Calculated properties

compound  theory  ideal work of separation (W_sep) [J/m^2]  minimum distance across the interface d_min [angstrom]  contact potential difference V_CPD [eV]
tetragonal Ta₅Si₃(110) on cubic VH₂(110)  r2SCAN+rVV10  3.75  1.89  0.309